DFT results

According to r2SCANh, of the electrons alone, at long wavelengths, Hg2WO4 (C2/c) has a double refraction of 0.463 and a refractive index n of 2.300. According to r2SCAN, of the electrons alone, at long wavelengths, CsI2F (P4/mmm, no. 123) has a double refraction of 0.795 and a refractive index n of 1.941. At the r2SCANh, of the electrons alone, at long wavelengths level, Mg4HgS5 (Cmc21) shows a double refraction of 0.027 and a refractive index n of 2.059. According to r2SCAN, of the electrons alone, at long wavelengths, Mg3MoO6 (R-3, no. 148) has a double refraction of 0.048 and a refractive index n of 2.072. At the r2SCANh, of the electrons alone, at long wavelengths level, Pb3TiO5 (P21, no. 4) shows a double refraction of 0.081 and a refractive index n of 2.186. According to HSE06, of the electrons alone, at long wavelengths, In2TiO5 (Pnma) has a double refraction of 0.118 and a refractive index n of 2.138. At the r2SCAN, of the electrons alone, at long wavelengths level, La3InTe6 (P21/m) shows a double refraction of 0.356 and a refractive index n of 3.340. At the HSE06, of the electrons alone, at long wavelengths level, AgAlTe2 (I-42d) shows a double refraction of 0.023 and a refractive index n of 2.669. According to r2SCANh, of the electrons alone, at long wavelengths, CaCdSi2P4 (I-4, no. 82) has a double refraction of 0.193 and a refractive index n of 2.979. At the r2SCAN, of the electrons alone, at long wavelengths level, Li3Nb3TeO12 (P1, no. 1) shows a double refraction of 0.023 and a refractive index n of 2.211. According to HSE06, on the structure from r2SCAN+rVV10, of the electrons alone, at long wavelengths, Zn3MnSe4 (P-43m, no. 215) has a double refraction of 0.000 and a refractive index n of 2.423. According to HSE06, on the structure from r2SCAN+U, of the electrons alone, at long wavelengths, La3SmCr4O12 (Pm, no. 6) has a double refraction of 0.022 and a refractive index n of 2.205. According to r2SCAN0, of the electrons alone, at long wavelengths, M'-type DyTaO4 has a double refraction of 0.082 and a refractive index n of 1.988. At the r2SCANh, of the electrons alone, at long wavelengths level, ZrMoO5 (C2/c, no. 15) shows a double refraction of 0.184 and a refractive index n of 1.888. According to r2SCAN0, of the electrons alone, at long wavelengths, CaRh2O4 (Pnma) has a double refraction of 0.179 and a refractive index n of 2.391. According to r2SCAN, of the electrons alone, at long wavelengths, Zn2TaN3 (Cmc21, no. 36) has a double refraction of 0.061 and a refractive index n of 2.523.